Computed values

compound, case, theory, remark, "ETS(covered) − ETS(clean), both relative to the gas phase [eV]"
the reaction N2O* → NO* + N* on Ru(0001) precovered with 3.1 Me-amd per nm², "1.59 nm² cell, Me-amd: N,N'-dimethylacetamidinate", RPBE//rev-vdW-DF2, the clean surface's cell may differ in width; the top lies below the separated reactants or products, 0.55